First-principles data

Na2Pt2Ge (C2/c) | vdW-DF3-opt2 | formation energy from the elements -0.42 eV atom⁻¹
(001)-oriented KTlGa2Te3 surface (P2/m, #10) | r2SCAN+rVV10 | γ_surf 0.32 J/m^2
Tl6TeO12 (R-3), temperature: 300 | DFT-r2SCAN (remark: without scattering by electrons) | maximum directional lattice thermal conductivity at 300 K from the Boltzmann transport equation with r2SCAN 2.92 W/(m·K) | average lattice thermal conductivity κ_L at 300 K without isotope scattering (Boltzmann transport equation, r2SCAN) 2.88 W/(m·K) | r2SCAN-BTE κ_l ∥ a at 300 K 2.92 W/(m·K) | b-axis lattice thermal conductivity at 300 K from the Boltzmann transport equation with r2SCAN 2.92 W/(m·K) | lattice thermal conductivity along the c axis at 300 K (BTE, r2SCAN) 2.80 W/(m·K)
KSbO3 (R-3) | r2SCAN+rVV10 | shear modulus μ 38 GPa | Young's modulus 99 GPa
(11-20)-oriented Sr3Mg6Si5 surface (P6_3/m, #176) | DFT-r2SCAN | γ_surf 0.81 J/m^2
CaBe3TeO7 (P6_3mc, #186) | DFT-r2SCAN | formation energy from the elements -2.35 eV atom⁻¹
NaLa3Al6Th4Si6O10 (R3m, #160) | DFT-r2SCAN | formation energy from the elements -2.22 eV atom⁻¹
RbMnHfF7 (Cmcm, #63) | r2SCAN+U | shear modulus μ 30 GPa | Young's modulus 78 GPa
Ti3O5 (Cmcm) | DFT-r2SCAN | maximum local magnetic moment 0.52 μB | magnetization 0.25 T | magnitude of the spin polarisation P at the Fermi energy 100 % | magnetic energy difference ΔE = E_other − E_FM (lowest-energy other order) 5 meV per magnetic atom
Mo3B2S9 (P-62m, #189) | r2SCAN+rVV10 | shear modulus μ 31 GPa | Young's modulus 76 GPa
(11-21)-oriented Ac5Pb3Ge surface (P6_3/mcm, #193) | DFT-r2SCAN | γ_surf 0.76 J/m^2
AlN (aluminum nitride) (F-43m, #216) | RPA on RPBE's orbitals, for r2SCAN's lowest face | E_surf (RPA) 2.52 J/m^2